Simulation summary

formula  case  method  r(W-F) at the TS, bond formed [Å]  r‡(W-F), shorter of two cleaved bonds [Å]  r‡(W-F), longer of two cleaved bonds [Å]  lower bound for the TS imaginary mode (magnitude) [cm-1]
W(110) at a terrace loading of 8.0 F/nm²  etch step *WF3 + *F → WF4(g) (the W is an adatom, and takes F from the terrace), 1.13 nm² surface cell  r2SCAN+rVV10  2.50  2.38  4.04  225